Simulation summary

crystal & space group & system & theory & remark & conduction-band effective mass [mₑ] \\
\hline
AgBC4PN3 & R3m & +1.2% uniaxial strain along [11-20] & HSE06 hybrid DFT & - & 3.18 \\
Ga8 P7 Sb1 & I4̄2m & - & TPSS & - & 0.15 \\
Al6 As1 N5 & R3 & - & HSE06 hybrid DFT & - & 0.26 \\
Ba3P2O8 & R-3m & - & DFT (PBEsol) & - & 0.92 \\
C6 Si5 Sn1 & P4̄m2 & - & GFN1-xTB (tight binding) & - & 0.44 \\
Al1 As1 Mg1 Se1 & R3m & - & r2SCAN meta-GGA & doubtful & 0.15 \\
C₄H₅N₃O₂ & P1 & at p = 2 GPa & rVV10 & doubtful: it relaxed to a cell whose proportions differ from the given one's by over 8% & 2.86 \\
Cl6 O1 S1 Ti1 & P1̄ & (001) biaxial strain, ε = -3% & SOGGA11 & - & 3.25 \\